At the HSE06 + SOC level, valence-band holes in Ag2 F1 O3 P1 [C2/c] (remark: The holes are so heavy that they may hop rather than move in bands, which the calculation assumes) shows a (S²σ/τ)_max at T = 300 K of 10 ×10¹⁰ W/(m K² s), a (S²σ/τ)_max at T = 600 K of 8.8 ×10¹⁰ W/(m K² s) and a (S²σ/τ)_max at T = 900 K of 7.4 ×10¹⁰ W/(m K² s).
According to r2SCAN+U + SOC, holes in Ca4NiO6 [R-3c] (remark: The holes are so heavy that they may hop rather than move in bands, which the calculation assumes) has a (S²σ/τ)_max at T = 300 K of 11 ×10¹⁰ W/(m K² s), a (S²σ/τ)_max at T = 600 K of 13 ×10¹⁰ W/(m K² s) and a (S²σ/τ)_max at T = 900 K of 14 ×10¹⁰ W/(m K² s).